Calculated properties

| Formula | Symmetry | System | Theory | Remark | Result |
|---|---|---|---|---|---|
| non-crystalline Zr2Al2O7 | - | one H2 molecule, at one cell's lowest site, centred 2.26 Å from the nearest atom of the undisturbed glass, closest contact H to O 2.01 Å | r2SCAN+rVV10 | not checked against measurements; a learned potential made the glass; for the intact gas, which may also react with the glass | solution energy E_sol (gas-phase reference, negative = bound) 0.12 eV; zero-point vibrational energy (ZPVE) correction to the solution energy 0.18 eV |
| V2N | P-31m | interstitial Sb | RPBE on r2SCAN geometries | not checked against measurements | heat of solution of Sb from bulk antimony 6.97 eV |
| Al3Ru2 | I4/mmm, #139 | Mn on the Al site (MnAl), the lowest of the inequivalent sites, rich limits set by the pure elements or spontaneous vacancies, ignoring other compounds | r2SCAN meta-GGA | not checked against measurements | solution energy of Mn under Ru-rich conditions, relative to bulk Mn -0.25 eV; solution energy of Mn under Al-rich conditions, relative to bulk Mn 1.03 eV |
| NiSi | Pnma, #62 | vanadium on the Ni site, rich limits set by the pure elements or spontaneous vacancies, ignoring other compounds | PBEsol on r2SCAN geometries | not checked against measurements | solution energy of V under Ni-rich conditions, relative to bulk V 1.36 eV; solution energy of V under Si-rich conditions, relative to bulk V 0.17 eV |
| CoSi2 | Fm-3m, #225 | vanadium in an interstitial position | r2SCAN meta-GGA | not checked against measurements | heat of solution of V from bulk vanadium -0.94 eV |
| Si2Ti | Fddd, #70 | Ca on the Ti site (CaTi), rich limits set by the pure elements or spontaneous vacancies, ignoring other compounds | optB86b-vdW on r2SCAN geometries | not checked against measurements | solution energy of Ca under Ti-rich conditions, relative to bulk Ca 3.26 eV; solution energy of Ca under Si-rich conditions, relative to bulk Ca 1.61 eV |
| AlMo3 | Pm-3n, #223 | Zr on the Mo site (ZrMo), rich limits set by the pure elements or spontaneous vacancies, ignoring other compounds | optB86b-vdW on r2SCAN geometries | not checked against measurements | solution energy of Zr under Mo-rich conditions, relative to bulk Zr 0.20 eV; solution energy of Zr under Al-rich conditions, relative to bulk Zr -0.11 eV |
| nickel interstitial in amorphous Si4O5N2 | - | charge 0, mean over cells' lowest sites | r2SCAN+rVV10 on r2SCAN geometries | not checked against measurements; a learned potential made the glass | heat of solution relative to bulk Ni 1.29 eV; dissolution energy with respect to a free Ni atom -3.56 eV |
| B2Zr | P6/mmm, #191 | Ta in an interstitial position (Ta_i) | RPBE on r2SCAN geometries | not checked against measurements; may not be converged with the cell's size | heat of solution of Ta from bulk tantalum 12.78 eV |
| germanium interstitial in amorphous La2O3 | - | charge +2, Fermi level at mid-gap, mean over cells' lowest sites | PBEsol on r2SCAN geometries | not checked against measurements; a learned potential made the glass; the glass settled further in some cells; this method may prefer other sites | heat of solution relative to bulk Ge -0.91 eV; dissolution energy with respect to a free Ge atom -5.06 eV |
| CHf | Fm-3m, #225 | Co on the C site (CoC), rich limits set by the pure elements or spontaneous vacancies, ignoring other compounds | optB86b-vdW on r2SCAN geometries | not checked against measurements | solution energy of Co under Hf-rich conditions, relative to bulk Co 3.38 eV; solution energy of Co under C-rich conditions, relative to bulk Co 4.80 eV |
| AlCTa2 | P6_3/mmc, #194 | Os on the C site (OsC) | RPBE on r2SCAN geometries | not checked against measurements; the whole cell distorts, so it may depend on the cell's size | Os impurity formation energy, referenced to bulk Os and diamond 5.74 eV |
| cobalt interstitial in amorphous GeS2 | - | charge +2, Fermi level at mid-gap, mean over cells' lowest sites | HSE06 on r2SCAN geometries | not checked against measurements; a learned potential made the glass; the guest binds to a flaw of the glass in some cells | dissolution energy with respect to a free Co atom -2.53 eV |
| Al3Nb | I4/mmm, #139 | Zr on the Al site (ZrAl), the lowest of the inequivalent sites, rich limits set by the pure elements or spontaneous vacancies, ignoring other compounds | PBEsol on r2SCAN geometries | not checked against measurements | solution energy of Zr under Nb-rich conditions, relative to bulk Zr 0.31 eV; solution energy of Zr under Al-rich conditions, relative to bulk Zr 0.87 eV |
| AlNTi2 | P6_3/mmc, #194 | Li on the Ti site (LiTi) | PBEsol on r2SCAN geometries | not checked against measurements | heat of solution of lithium (references: bulk Li and bulk Ti) 1.94 eV |
| RuTi | Pm-3m, #221 | Ge on the Ru site (GeRu), rich limits set by the pure elements or spontaneous vacancies, ignoring other compounds | r2SCAN meta-GGA | not checked against measurements | solution energy of Ge under Ru-rich conditions, relative to bulk Ge 1.35 eV; solution energy of Ge under Ti-rich conditions, relative to bulk Ge -0.34 eV |